At the LC-ωPBE-D3(BJ)/SMD//B3LYP-D4 level, SiF3–NHCH3 + H2O (aqueous Si–N cleavage, SiCN cluster model) (microsolvated by 3 additional waters, in pure water, associative channel) (remark: this method missed its lab check) shows a G_rel of the reactant complex (RC) at 25 °C, with the infinitely separated reactants set to zero of 26.3 kJ/mol, a G(first intermediate, adduct) − G(separated reactants) at 25 °C of 8.4 kJ/mol, a free energy of intermediate 2 (an adduct) with respect to the isolated reactants at 25 °C of 14.7 kJ/mol, a relative Gibbs energy of intermediate 3 (adduct, 25 °C, separated reactants = 0) of -57.4 kJ/mol, a ΔG(isolated reactants → Si–N cleavage TS4) at 25 °C of -3.1 kJ/mol and a G(product complex) − G(separated reactants) at 25 °C of -96.1 kJ/mol.
At the HSE06 ΔSCF on r²SCAN+rVV10 geometries level, a C atom (bonded to O and 2 C, and to P of the surface) of intact adsorbed hexafluoroacetylacetone (enol) on bare InP(110) surface (adsorption density 0.68 nm⁻²) (remark: not checked against measurements) shows a C 1s core-electron binding energy (CEBE) shift relative to C attached to O and 2 C in hexafluoroacetylacetone vapor, with heavy neighbors 1.31, 1.36 and 1.52 Å away of -2.56 eV.
According to r²SCAN+rVV10, a surface O atom (bonded to 3 Zn; 2.7 Å below the adsorbate-free surface's top heavy atom) beside intact adsorbed SiMe3Cl on wurtzite ZnO(10-10) fluorinated to 11.9 F/nm² (adsorption density 0.75 nm⁻²) (remark: the surface is metastable, as it has a lower form; at best metastable, as a reacted form is lower; a bond of the surface opens) has a shortest O–Zn bond length of 1.87 Å and a longest O-Zn bond distance of 1.90 Å.
According to ωB97M-V/C-PCM//B3LYP-D4 with no outer waters and a literature proton hydration energy, the deprotonation of [La(C4H5O6)(H2O)7]²⁺ in water to give [La(C4H4O6)(H2O)7]⁺ and H⁺ (ligand, in any protonation state: L-tartrate) (remark: the same calculation in ωB97M-V/SMD missed its lab check) has an acidity constant pK_a at 25 °C of -11.0.
According to r2SCAN, an ordered alloy with As on 1 of 16 Mo sites in Mo (molybdenum) (Im-3m, #229) (uncharged Mo15As ordered cell, symmetry Pm-3m, pulled along [100] under uniaxial stress) has an interatomic distance for the most elongated Mo–Mo neighbor pair under 0% tensile strain of 3.163 Å, an interatomic distance for the most elongated Mo–Mo neighbor pair under 1% tensile strain of 3.196 Å, an interatomic distance for the most elongated Mo–Mo neighbor pair under 2.5% tensile strain of 3.247 Å, an interatomic distance for the most elongated Mo–Mo neighbor pair under 5% tensile strain of 3.331 Å, an interatomic distance for the most elongated Mo–Mo neighbor pair under 7.5% tensile strain of 3.414 Å and an interatomic distance for the most elongated Mo–Mo neighbor pair under 10% tensile strain of 3.494 Å.
According to RPBE ΔSCF on r²SCAN+rVV10 geometries, a C atom (in a molecule with no bond to the surface; bonded to H, N and C; one of 2 alike) of intact adsorbed pyrrole on Cu(111) (clean surface) (adsorption density 1.14 nm⁻²) (remark: its lab check passed, but had no case like this; a charge-transfer final state, so the main line may lie higher) has a C 1s binding energy (referenced to the Fermi level, calibrated to one measured line) of 285.30 eV.
According to r²SCAN+rVV10, w-Al0.75Sc0.25N with 6.25% Zr and 2.08% compensating vacancies on the cation sublattice ((0001) film, equibiaxial strain -3%, one SQS realization (Al32Sc12Zr3N48), lowest unconstrained path found for polarization switching in 48 f.u.) has a transition-state volume per cation of 22.79 Å³, a c/a (TS) of 1.641 and a computed band gap Eg (at the transition state) of 2.75 eV.
At the r²SCAN+rVV10 level, a polar Pca2_1 Hf0.5Zr0.5O2(001) slab between the Ti faces of two TiN(111) electrodes shorted together (ordered-alloy film 8 cation planes thick, rock-salt TiN strained to match it, abrupt single-domain model, polarization from the cubic fluorite reference, top interface with Mo taking the metal sites of the electrode's first plane, P pointing away from the top interface) (remark: not checked against measurements; the film became distorted at an interface) shows an out-of-plane polarization ratio P_mid-film/P_bulk of 82 %.